{"formula": "ZnGaInO4", "sg": "P2/m", "case": "V_Zn-H_i, Ga and Zn ordered in rows, charge 0, spin 1/2, about C1 symmetry, nucleus: Ga with 4 O at 1.82 to 1.88 Å, 2.69 Å from the atom with the most spin", "xc": "PBEsol on HSE06 geometries", "remark": "this charge is never the stable one", "integrated spin magnetization in the atom's Voronoi volume [electrons]": -0.002}
{"formula": "zinc-blende SiGe", "case": "C_i, an ordered alloy, charge +1, spin 1/2, about C2v symmetry, nucleus: Si with 4 Ge at 2.39 to 2.40 Å, 9.17 Å from the atom with the most spin, mean of 4 alike", "xc": "PBEsol on HSE06 geometries", "remark": "sensitive to the k-mesh", "integrated spin magnetization in the atom's Voronoi volume [electrons]": 0.004}
{"formula": "diamond cubic Si", "sg": "Fd-3m", "case": "Pt on Si's site next to interstitial H, charge 0, spin 1/2, about Cs symmetry, nucleus: Si with 3 Si at 2.35 to 2.37 Å and 1 Pt at 2.38 Å, 2.38 Å from the atom with the most spin", "xc": "hybrid DFT (HSE06)", "integrated spin magnetization in the atom's Voronoi volume [electrons]": 0.015, "site-projected net spin of s character (PAW sphere) [electrons]": -0.002, "site-projected net spin of p character (PAW sphere) [electrons]": -0.004, "atomic d spin population ρd (PAW sphere) [electrons]": 0.005}
{"formula": "beta-Si3N4", "case": "Zr_Si, charge -1, spin 1/2, about Cs symmetry, nucleus: Si with 4 N at 1.67 to 1.76 Å, 2.93 Å from the atom with the most spin, mean of 2 alike", "xc": "hybrid DFT (HSE06)", "integrated spin magnetization in the atom's Voronoi volume [electrons]": 0.075, "site-projected net spin of p character (PAW sphere) [electrons]": 0.009, "atomic d spin population ρd (PAW sphere) [electrons]": 0.014}
{"formula": "4H-SiC", "sg": "P63mc", "case": "As_Si-O_i, 4H polytype, charge 0, spin 1/2, on the quasi-cubic site of Si, about C1 symmetry, nucleus: Si with 1 O at 1.63 Å and 3 C at 1.85 to 1.87 Å, with the most spin", "xc": "PBEsol on HSE06 geometries", "remark": "this charge is never the stable one; probably depends on the cell's size", "integrated spin magnetization in the atom's Voronoi volume [electrons]": 0.145}
{"formula": "monoclinic HfO2", "sg": "P21/c", "case": "Mn_Hf, charge 0, spin 3/2, about C1 symmetry, nucleus: Mn with 6 O at 1.84 to 2.16 Å, part of the defect and with the most spin", "xc": "PBEsol on HSE06 geometries", "integrated spin magnetization in the atom's Voronoi volume [electrons]": 2.802}
{"formula": "HfZrO4", "sg": "Pc", "case": "Si on Hf's site, polar orthorhombic phase, Hf and Zr in alternate (001) planes, charge +1, spin 1/2, about C1 symmetry, nucleus: Hf with 7 O at 2.04 to 2.22 Å, 2.04 Å from the atom with the most spin", "xc": "r²SCAN on HSE06 geometries", "integrated spin magnetization in the atom's Voronoi volume [electrons]": -0.017}
{"formula": "low quartz (SiO2)", "case": "O_i, charge +1, spin 1/2, about C1 symmetry, nucleus: Si with 4 O at 1.60 to 1.64 Å, 3.92 Å from the atom with the most spin", "xc": "PBEsol on HSE06 geometries", "integrated spin magnetization in the atom's Voronoi volume [electrons]": 0.000}
{"formula": "zinc-blende InP", "sg": "F-43m", "case": "interstitial In, charge +2, spin 1/2, about Td symmetry, nucleus: P with 4 In at 2.54 to 2.57 Å, 6.46 Å from the atom with the most spin, mean of 12 alike", "xc": "hybrid DFT (HSE06)", "integrated spin magnetization in the atom's Voronoi volume [electrons]": 0.012, "site-projected net spin of s character (PAW sphere) [electrons]": 0.001, "site-projected net spin of p character (PAW sphere) [electrons]": 0.005}
{"formula": "diamond-cubic Ge", "sg": "Fd-3m", "case": "vacancy of Ge, at the measured lattice, charge -1, spin 1/2, about Cs symmetry, nucleus: Ge with 4 Ge at 2.45 to 2.47 Å, 4.21 Å from the atom with the most spin", "xc": "DD-PBE0 on HSE06 geometries", "remark": "probably depends on the cell's size; sensitive to the k-mesh", "integrated spin magnetization in the atom's Voronoi volume [electrons]": 0.030}
{"formula": "baddeleyite (ZrO2)", "case": "Zr_i, charge +3, spin 1/2, about C1 symmetry, nucleus: Zr with 7 O at 2.03 to 2.38 Å and 1 Zr at 2.57 Å, part of the defect and with the most spin", "xc": "hybrid DFT (HSE06)", "integrated spin magnetization in the atom's Voronoi volume [electrons]": 0.371, "site-projected net spin of s character (PAW sphere) [electrons]": 0.030, "site-projected net spin of p character (PAW sphere) [electrons]": 0.004, "atomic d spin population ρd (PAW sphere) [electrons]": 0.282, "f-orbital spin population in the atom's PAW sphere [electrons]": 0.002}
{"formula": "HfSiO4", "sg": "I41/amd", "case": "vacancy of O next to interstitial H, charge 0, spin 1/2, about Cs symmetry, nucleus: Si with 1 H at 1.47 Å and 3 O at 1.62 Å, 3.18 Å from the atom with the most spin", "xc": "r²SCAN on HSE06 geometries", "remark": "this charge is never the stable one", "integrated spin magnetization in the atom's Voronoi volume [electrons]": 0.060}
{"formula": "zinc-blende GaAs", "case": "V_Ga, charge -1, spin 1, about C3v symmetry, nucleus: As with 3 Ga at 2.44 to 2.46 Å, with the most spin, mean of 3 alike", "xc": "DD-PBE0 on HSE06 geometries", "remark": "probably depends on the cell's size", "integrated spin magnetization in the atom's Voronoi volume [electrons]": 0.309}